DFT results

| Compound | Space group | Functional | E_form [eV per atom] |
|---|---|---|---|
| AcSe | Fm-3m | r2SCAN+rVV10 | -2.17 |
| La3Ru2Cu | Pnma | r²SCAN | -0.19 |